Relaxed structures from a DFT study of gaseous La(NH2)(NEtMe)2; name: amidobis(ethylmethylamido)lanthanum

They can include metastable forms and fragments. An ion may have rearranged or come apart. Learned potentials proposed many of the starting structures.

The neutral form of La(NH2)(NEtMe)2 (6 C, 18 H, 1 La and 3 N atoms, singlet), relaxed in ωB97X-D3(BJ):
28
pbc="F F F"
La -0.394 0.036 -0.192
N -2.471 0.238 -1.205
H -2.658 0.399 -2.19
H -3.379 0.185 -0.756
C -2.666 -0.287 2.216
C -1.353 -0.442 2.978
N -0.218 -0.33 2.089
C 1.033 -0.474 2.799
H -2.777 -1.067 1.442
H -3.537 -0.369 2.885
H -2.73 0.699 1.721
H -1.312 0.325 3.782
H -1.357 -1.422 3.504
H 1.889 -0.385 2.105
H 1.174 0.301 3.583
H 1.13 -1.458 3.305
C 0.168 0.537 -3.434
C 1.58 0.423 -2.867
N 1.553 0.197 -1.439
C 2.885 0.086 -0.889
H 0.178 0.709 -4.521
H -0.413 -0.385 -3.256
H -0.381 1.38 -2.978
H 2.144 1.348 -3.118
H 2.112 -0.4 -3.394
H 3.461 -0.759 -1.325
H 3.494 1.001 -1.048
H 2.844 -0.085 0.202

The cation of La(NH2)(NEtMe)2 (6 C, 18 H, 1 La and 3 N atoms, charge +1, doublet), relaxed in ωB97X-D3(BJ):
28
pbc="F F F"
La -1.05 -0.282 -0.952
N -2.16 1.62 -1.433
H -1.73 2.382 -1.951
H -3.114 1.917 -1.255
C -2.673 -0.259 1.906
C -1.377 0.314 2.467
N -0.35 0.356 1.457
C 0.901 0.938 1.86
H -2.523 -1.288 1.527
H -3.449 -0.33 2.681
H -3.079 0.388 1.109
H -1.534 1.336 2.863
H -1.011 -0.285 3.324
H 1.673 0.745 1.104
H 0.77 2.034 1.954
H 1.224 0.566 2.849
C 1.251 -2.393 -0.691
C 1.94 -1.283 -1.486
N 1.018 -0.197 -1.764
C 1.603 0.885 -2.536
H 1.934 -3.23 -0.487
H 0.899 -2.037 0.298
H 0.399 -2.83 -1.249
H 2.341 -1.712 -2.425
H 2.819 -0.923 -0.914
H 2.462 1.35 -2.017
H 1.959 0.543 -3.526
H 0.856 1.678 -2.714

The anion of La(NH2)(NEtMe)2 (6 C, 18 H, 1 La and 3 N atoms, charge -1, doublet), relaxed in ωB97X-D3(BJ):
28
pbc="F F F"
La -0.849 -0.902 -0.898
N -2.856 0.27 -1.259
H -3.102 0.825 -2.072
H -3.67 0.285 -0.653
C 1.339 -0.665 2.163
C -0.065 -1.109 2.56
N -0.891 -1.328 1.406
C -2.214 -1.773 1.766
H 1.297 0.237 1.53
H 1.96 -0.443 3.047
H 1.843 -1.454 1.581
H 0.013 -2.031 3.186
H -0.51 -0.339 3.237
H -2.845 -1.916 0.863
H -2.221 -2.75 2.3
H -2.761 -1.049 2.415
C 0.043 2.48 -2.142
C 1.331 1.698 -1.902
N 1.058 0.356 -1.468
C 2.263 -0.413 -1.3
H 0.25 3.519 -2.448
H -0.556 2.004 -2.937
H -0.58 2.503 -1.233
H 1.953 2.249 -1.155
H 1.936 1.706 -2.841
H 2.855 -0.511 -2.238
H 2.952 0.004 -0.528
H 2.03 -1.451 -0.981

The neutral form of La(NH2)(NEtMe) (3 C, 10 H, 1 La and 2 N atoms, doublet), relaxed in ωB97X-D3(BJ):
16
pbc="F F F"
La 0.03 1.958 0.888
N 0.744 1.119 2.874
H 0.932 1.66 3.714
H 0.939 0.152 3.108
C 0.322 -1.537 0.475
C -0.149 -0.965 -0.857
N -0.294 0.47 -0.776
C -0.735 1.078 -2.012
H -0.402 -1.313 1.278
H 1.298 -1.111 0.764
H 0.438 -2.631 0.427
H -1.11 -1.443 -1.143
H 0.575 -1.243 -1.653
H -0.027 0.917 -2.849
H -1.728 0.711 -2.344
H -0.834 2.179 -1.894

The cation of La(NH2)(NEtMe) (3 C, 10 H, 1 La and 2 N atoms, charge +1, singlet), relaxed in ωB97X-D3(BJ):
16
pbc="F F F"
La -0.158 0.127 1.834
N -1.738 1.561 2.447
H -2.076 1.821 3.369
H -2.29 2.105 1.787
C 1.63 -1.677 0.064
C 0.895 -0.839 -0.983
N -0.024 0.096 -0.35
C -0.777 0.918 -1.286
H 0.935 -2.294 0.669
H 2.256 -1.054 0.735
H 2.322 -2.39 -0.405
H 0.349 -1.516 -1.667
H 1.637 -0.299 -1.601
H -0.109 1.539 -1.909
H -1.397 0.303 -1.961
H -1.452 1.6 -0.742

The anion of La(NH2)(NEtMe) (3 C, 10 H, 1 La and 2 N atoms, charge -1, singlet), relaxed in ωB97X-D3(BJ):
16
pbc="F F F"
La -0.5 2.073 0.58
N 1.167 2.05 2.176
H 1.346 2.861 2.765
H 1.834 1.338 2.452
C 1.08 -1.164 0.443
C -0.023 -1.146 -0.612
N -0.712 0.116 -0.628
C -1.763 0.161 -1.613
H 0.662 -0.987 1.448
H 1.822 -0.372 0.244
H 1.609 -2.132 0.457
H -0.727 -1.988 -0.41
H 0.426 -1.373 -1.608
H -1.393 0.016 -2.653
H -2.557 -0.6 -1.44
H -2.272 1.147 -1.6
